DFT results

Crystal & System & Method & Remark & Integrated spin density in charge state +2 [μ_B] & Nearest-neighbour distance of the Cl atom (Cl–Al), q = +2 [Å] & Intrinsic atomic orbital (IAO) partial charge of Cl in charge state +2 [e] \\
\hline
near-interface V_As plus Cl for Al₂O₃ on As-terminated In₀.₅Ga₀.₅As(001) & 1.1 Å into the In0.5Ga0.5As from interface 1, the upper As-terminated (001) face of In0.5Ga0.5As against Al2O3 & DFT-HSE06 & one site in one model & 0.00 & 2.176 & -0.28 \\